First-principles data

Task: estimate the DFT-r2SCAN result for a free-standing 4.12 nm thick (0001) film of WC (No. 187) (29 atomic layers, both faces W-terminated, 300 K, current along [11-20], by projection on atomic spheres).
Answer: fraction of the ballistic conductance carried by layer 7 from the top (W) 4.4 %, fraction of the ballistic conductance carried by layer 8 from the top (C) 0.8 %, fraction of the ballistic conductance carried by layer 9 from the top (W) 4.7 %, fraction of the ballistic conductance carried by layer 10 from the top (C) 1.0 %, fraction of the ballistic conductance carried by layer 11 from the top (W) 5.0 % and fraction of the ballistic conductance carried by layer 12 from the top (C) 1.0 %

Task: estimate the r2SCAN with semicore states result for an O atom (bonded to 3 In at 2.05 to 2.19 Å) in amorphous oxide with a metal composition of In:Ga:Zn = 3:1:2 (defect-free, quenched sample 1) (remark: such values missed their lab check; a learned potential made the glass).
Answer: ¹⁷O quadrupole coupling constant (C_Q) 6.11 MHz

Task: estimate the PBE0-D3(BJ)//ωB97X-D3(BJ) result for the exit-channel complex of the protolysis HfF4(g) + HCl(g) → HfClF3(g) + HF(g) (singlet) (remark: not checked against measurements).
Answer: enthalpy relative to the separated reactants at 298 K -15.4 kJ mol⁻¹

Q: What does r2SCAN on HSE06 geometries give for the point defect O_i in baddeleyite (ZrO2) (charge +1, spin 1/2, about C1 symmetry, nucleus: O with 1 O at 1.36 Å and 3 Zr at 2.19 to 2.79 Å, part of the defect and with the most spin) (remark: this charge is never the stable one)?
A: The atomic spin population (Voronoi partitioning) is 0.502 electrons.

Task: estimate the rev-vdW-DF2//r2SCAN+rVV10 result for the reaction Hf* + NbF5(g) → [1 Nb in Hf's place, with 1 F adsorbed]* + HfF4(g) at a top Hf atom (originally bonded to 6 O) on adsorbate-free m-HfO2(-111) (1.31 nm² cell) (remark: not checked against measurements).
Answer: ΔE of the conversion reaction -0.72 eV

Q: What does rev-vdW-DF2//r2SCAN+rVV10 give for tetrakis(dimethylamido)hafnium adsorbed on a full inhibitor layer of butanal (bound by butanal → C4H7O* + ½ H2; 5.6 per nm²) on clean TiN(100) surface (1.78 nm² cell) (remark: not checked against measurements)?
A: The molecular E_ads, negative for exothermic adsorption is -0.60 eV.

Task: estimate the r2SCAN+rVV10 result for HfCl4 adsorbed on a full inhibitor layer of (dimethylamino)trimethylsilane (bound by SiMe3(NMe2) → SiC5H14N* + ½ H2; 1.9 per nm²), less one molecule per cell, on Ru (0001), bare (1.57 nm² cell) (remark: not checked against measurements).
Answer: molecular E_ads, negative for exothermic adsorption -3.18 eV

Q: What does PBEsol on r2SCAN geometries give for Ru migration by the vacancy mechanism in V2AlC (P63/mmc) (on Al's site, paired with a vacancy of Al) (remark: the same calculation in r2SCAN missed its lab check; diffusion in real samples may be far faster)?
A: The activation energy for diffusion including the vacancy formation energy relative to bulk aluminum is 4.11 eV.

Task: estimate the a collision-limit estimate on r2SCAN-D4//PBE0-D3(BJ) result for the gas-phase reaction CdI → Cd + I (remark: not checked against measurements).
Answer: upper limit of log10 k∞ (k∞ in s⁻¹) at 200 °C 0.9, upper limit of log10 k∞ (k∞ in s⁻¹) at 300 °C 3.2 and upper limit of log10 k∞ (k∞ in s⁻¹) at 400 °C 4.7

Q: What does transition-state theory on HSE06-D3(BJ)//r2SCAN+rVV10 give for the reaction N-H* + Si3H8 → N-SiH(SiH3)2* + H2 on amorphous Si3N4 with 4.3 NH2 and 4.3 NH per nm² (1.16 nm² cell, gas at 10 Pa) (remark: r2SCAN+rVV10 missed its lab check on sticking probabilities; a higher saddle may lie on the way; a lower path may exist; its edge-sharing tetrahedra may be unusually reactive; one patch of a glass that a learned potential made; the slab has a lower form; with estimated vibrations)?
A: The log10(r_net / s⁻¹) per site at 150 °C, competing reactions neglected is -8.7, the log10(r_net / s⁻¹) per site at 250 °C, competing reactions neglected is -7.4, the log10(r_net / s⁻¹) per site at 350 °C, competing reactions neglected is -6.5 and the log10(r_net / s⁻¹) per site at 450 °C, competing reactions neglected is -5.8.

Q: What does LAK on r2SCAN geometries give for an O atom (neighbours Ga at 1.95 Å (which has 4 O), Ga at 1.96 Å (3 O), Zn at 1.97 Å (4 O), Zn at 2.15 Å (4 O); 1.69 Å from the defect) at an O vacancy holding one H (charge 0; as H on metal; the missing O was bonded to 3 Ga; nearest metals Ga at 1.7 Å, Ga at 1.9 Å, Ga at 2.1 Å, Zn at 2.6 Å and Zn at 3.4 Å) in gallium zinc oxide (amorphous, 1 Ga per 2 Zn) (remark: a learned potential made the glass; it may ionize in a larger cell; this form is never the stable one in HSE06)?
A: The s-channel spin population in the atom's projector augmented-wave sphere is 0.008 electrons and the atomic p spin population (PAW sphere) is 0.054 electrons.

Q: What does HSE06-D3(BJ)//r2SCAN+rVV10 with a ωB97M-V cluster correction give for the etch step (*Si)2(*SiF)SnF + HF(g) → (*Si)2SnF2 + *SiHF (HF breaking the Sn-Si dimer bond; Sn in place of the reacting Si atom) on (2×1)-reconstructed Si(100) surface with each dimer atom capped by a single F (1.18 nm² cell) (remark: not checked against measurements)?
A: The reactant adsorption energy (negative if bound) is -0.30 eV and the relative energy of the product (separated reactants = 0) is -0.57 eV.

Task: estimate the r2SCAN-D4//ωB97X-D3(BJ) result for the H-loss channel forming WF3⁻ in DEA to gaseous WHF3 (remark: not checked against measurements).
Answer: 0 K thermochemical threshold energy 1.75 eV

Task: estimate the DFT-r2SCAN result for an extra O atom in amorphous Ti35Si22N43 (in one cell, at the most stable site, with nearby atoms Si 1.66, Ti 2.04, Ti 2.12, Ti 2.20 Å away) (remark: a learned potential made the glass).
Answer: lowest of the three O vibrational frequencies with host atoms fixed 419 cm^-1, O local vibrational mode (LVM) frequency (middle of three, fixed host) 428 cm^-1 and wavenumber of the highest of three localised oxygen modes in a rigid host 735 cm^-1

Task: estimate the scalar-relativistic CCSD(T) result for an isolated pair of neutral K and Os atoms (lowest electronic state found, classical scattering by the repulsive part of the potential, by centre-of-mass energy) (remark: not checked against measurements).
Answer: momentum-transfer cross section at 100 eV 4.20 Å², momentum-transfer cross section at 300 eV 2.64 Å² and momentum-transfer cross section at 1000 eV 1.46 Å²

Task: estimate the DFT-r2SCAN result for a Si dangling bond (backed by two N and one O) near the interface of Si4O5N2 on Si(001) (4.1 Å into the amorphous Si4O5N2 from interface 1, total charge 0, reaction: Si-H → bare Si + H on a nearby anion) (remark: one path at one site in one model; an end point may not be fully relaxed; more than one step, with one saddle converged; not checked against measurements).
Answer: reverse barrier 1.30 eV

Q: What does HSE06 ΔSCF give for a Hf atom (bonded to 6 O at 2.03 to 2.33 Å and 1 As at 2.82 Å; 1.7 Å into the amorphous HfO2 from the interface) in a stack of HfO2 film on the GaAs(110) substrate (remark: atoms' shifts narrowly missed their lab check; one small model of the interface; the frozen core made Hf's shifts 21% too large in test molecules)?
A: The core-level shift (CLS) of Hf 4f from its mean binding energy at interior sites of the amorphous HfO2 is -0.37 eV.

Q: What does PBEsol on HSE06 geometries give for Al on Si's site next to interstitial H in Si2N2O (Cmc21) (charge +1, spin 1/2, about C1 symmetry, nucleus: H with 1 N at 1.03 Å, part of the defect, 3.11 Å from the atom with the most spin)?
A: The ¹H isotropic hyperfine coupling constant is -0.19 MHz, the ¹H anisotropic hyperfine constant b (A∥ = a + 2b) is 0.98 MHz and the atomic spin population (Voronoi partitioning) is 0.000 electrons.

Task: estimate the ωB97X-D3(BJ) result for the transition structure for gas-phase silyl-group transfer between TiCl4 and SiH4 to form Ti(SiH3)Cl3 and HCl (singlet path).
Answer: absolute frequency of the imaginary mode 467 cm^-1, length of the additional Ti-H bond between the two reactants 2.05 Å, bond order (Mayer) of the additional Ti···H bonding interaction between the reactants 0.15 and Hirshfeld fragment charge (first reactant) -0.08 e

Task: estimate the LAK with a full core hole on r2SCAN geometries result for an O atom (neighbours Zn at 1.89 Å (which has 3 O), Zn at 2.05 Å (5 O), Zn at 2.06 Å (4 O), Zn at 2.15 Å (4 O); 2.86 Å from the defect) at an O vacancy (charge 0; the missing O was bonded to 4 Zn; nearest metals Zn at 1.7 Å, Zn at 1.8 Å, Zn at 2.0 Å, Zn at 2.1 Å and Zn at 2.8 Å) in amorphous oxide with a metal composition of In:Ga:Zn = 1:1:4 (1 eV broadening, energy scale calibrated to ZnO's measured peak) (remark: such values missed their lab check; a learned potential made the glass).
Answer: oxygen K-edge photoabsorption onset (defined by σ reaching 0.25 Mb) 531.28 eV, centroid energy of the O K-edge absorption spectrum between 528 and 548 eV 538.38 eV, photon energy of the 1st of 4 absorption maxima at the oxygen K edge 533.1 eV, E_peak (O K-edge XAS, 2nd of 4 peaks) 536.3 eV, photon energy at the 3rd of 4 O K-edge absorption maxima 538.4 eV and 4th peak energy in O K-XANES (of 4 peaks) 544.8 eV

Q: What does DFT-r2SCAN give for Ga-substituted wurtzite Zn0.67Mg0.33O (cation-site fraction 12.5%) with compensating cation vacancies (cation-site fraction 6.25%) (stress-free, one quasi-random Zn23Mg16Ga6O48 cell) (remark: the same calculation in r2SCAN+rVV10 missed its lab check)?
A: The ε_∞,⊥ is 3.47 and the ion-clamped dielectric constant parallel to c is 3.53.

Q: What does r2SCAN+rVV10 give for Rh adatom on Rh(1 ML)/Cu(111), pseudomorphic (remark: not checked against measurements; the slab's magnetism may be an artefact; the added element's arrangement is assumed)?
A: The ΔE_hop, easy direction is 0.094 eV.

Task: estimate the binary-encounter-Bethe (BEB) theory on Hartree-Fock orbitals with an ωB97M-V threshold result for gaseous LaCl2I (name: dichloroiodolanthanum) (remark: not checked against measurements; Hartree-Fock's electronic state may differ from DFT's).
Answer: maximum total ionisation cross section by electron impact 16.3 Å² and electron energy at the ionization cross section maximum 62 eV

Q: What does HSE06 on r2SCAN geometries give for a Zn atom (bonded to 4 O; 3.67 Å from the defect) at an O vacancy holding one H (charge +1; as H on metal; the missing O was bonded to 2 In and 2 Zn; nearest metals Zn at 1.8 Å, Zn at 1.9 Å, In at 2.2 Å, In at 2.6 Å and Ga at 3.4 Å) in amorphous In-Ga-Zn oxide (In:Ga:Zn = 2:1:2) (remark: such values missed their lab check; a learned potential made the glass)?
A: The zinc-67 quadrupolar coupling C_Q is 30.9 MHz.

Task: estimate the DFT-PBEsol result for Ti replacing Cu at the (101)[010] STGB in θ-CuAl2 (one solute atom per 0.92 nm²) (remark: not checked against measurements; a lower structure of the clean boundary exists).
Answer: Rice-Wang ΔW_sep per solute, most favorable free-surface site on either side of the fracture (< 0 embrittling) -0.31 eV

Q: What does DFT-r2SCAN give for an In atom (bonded to 6 O; 3.97 Å from the defect) at an O vacancy holding one H (charge -1; as H on metal; the missing O was bonded to 3 In; nearest metals In at 1.8 Å, In at 2.0 Å, In at 2.5 Å, Zn at 2.6 Å and In at 3.6 Å) in amorphous In-Ga-Zn oxide (In:Ga:Zn = 3:1:1) (remark: such values missed their lab check, which had only other elements; a learned potential made the glass; metals trap two of the electrons, and in HSE06 such forms are almost never as stable as charge +1)?
A: The indium-115 quadrupolar coupling C_Q is -176 MHz and the η (EFG) is 0.46.

Q: What does HSE06 on r2SCAN geometries give for an In atom (bonded to 5 O; 3.98 Å from the defect) at interstitial H (charge -1; as H on metal; nearest metals In at 1.8 Å, Zn at 2.3 Å, Zn at 2.7 Å, Zn at 2.9 Å and Zn at 3.0 Å) in indium zinc oxide (amorphous, 1 In per 1 Zn) (remark: such values missed their lab check, which had only other elements; a learned potential made the glass; usually not the lowest form at this charge; includes a lasting rearrangement of the glass)?
A: The indium-115 quadrupolar coupling C_Q is 213 MHz.

Q: What does HSE06-D3(BJ)//r2SCAN+rVV10 with a ωB97M-V cluster correction give for the etch step (*O)2SiF2 + FNO(g) → (*O)SiF3 + *ONO (FNO breaking the Si-O back bond) on α-quartz SiO2(0001) with a geminal silanol density of 9.7 nm⁻² (1.44 nm² cell) (remark: r2SCAN+rVV10 missed its lab check on barriers; a lower path may exist)?
A: The activation energy from the adsorbed state is 1.11 eV, the saddle-point energy relative to the separated-reactant asymptote is 0.79 eV and the reverse barrier is 0.23 eV.

Q: What does rev-vdW-DF2 give for CHOH adsorbed on Mo/N-terminated β-Mo2N(001) (remark: this method missed its lab check; the program warned about an electronic state; some starts fell apart, so it may be short-lived)?
A: The formation energy referenced to gas-phase CH4, H2O and H2 is 1.03 eV.

Task: estimate the RPBE//rev-vdW-DF2 result for an adsorbed CH3C5H4 layer on rhodium (211) (1.07 nm² cell) (remark: not checked against measurements).
Answer: adsorbate formation energy averaged over the layer, 0.9 nm⁻², with chemical potentials set by CH4(g) and H2(g) 5.96 eV, adsorbate formation energy averaged over the layer, 1.9 nm⁻², with chemical potentials set by CH4(g) and H2(g) 6.08 eV and adsorbate formation energy averaged over the layer, 2.8 nm⁻², with chemical potentials set by CH4(g) and H2(g) 6.56 eV

Q: What does HISS give for missing O atom near the interface of amorphous ZrO2 with amorphous Al2O3 (1.8 Å into the amorphous ZrO2 from interface 1, total charge +1, reaction: H in the O vacancy → the vacancy + H on a nearby anion) (remark: one path at one site in one model; an end point may not be fully relaxed; the path dips below its start; the products have a lower arrangement; not checked against measurements)?
A: The energy of reaction (final minus initial state) is 3.14 eV.

Task: estimate the PBE0-D3(BJ)//ωB97X-D3(BJ) result for the gas-phase dissociation GeMeBr → GeBr + CH3 (remark: not checked against measurements).
Answer: BDE(0 K) 2.62 eV